DFT results

| Formula | Case | Functional | Remark | Highest energy along the proposed pathway minus the clean-surface value, both relative to the gas phase [eV] |
|---|---|---|---|---|
| the reaction Mo((CH3)3CN)2(N(CH3)2)2* → Mo((CH3)3CN)(N(CH3)2)2* + (CH3)3CN* on Mo(321) precovered with 5.4 CH3 per nm² | 1.67 nm² cell | rev-vdW-DF2 | this method missed its lab check on clean surfaces' barriers; the barrier may be far too high, as the path may not begin at the reactant's lowest pose; the layer rearranges into a higher form than its reference, and a lower one may exist; the search may have missed a lower arrangement of the layer; no saddle was found on the path; the clean surface's value is doubtful | 3.35 |
| reaction AlH3(N(CH3)3)* → AlH3* + N(CH3)3* on Al/Sc-terminated Al3Sc(111) precovered with 3.0 (Cp) per nm² | supercell area of 2.03 nm² | rev-vdW-DF2 | this method missed its lab check on clean surfaces' barriers; may include a further rebuilding of the surface; no saddle was found on the path; the clean surface's cell may differ in width | 0.19 |
| the reaction RhF4* → RhF3* + F* on Al/Rh-terminated RhAl(110) precovered with 7.9 C per nm² | 1.01 nm² cell | r2SCAN+rVV10//rev-vdW-DF2 | the same calculation in rev-vdW-DF2 missed its lab check on clean surfaces' barriers; the layer has a lower arrangement that the search missed; the surface itself rearranges; counts from the reactant's rearranged layer; may include a further rebuilding of the surface; the layer is metastable; no saddle was found on the path; further bonds break past the saddle | -3.11 |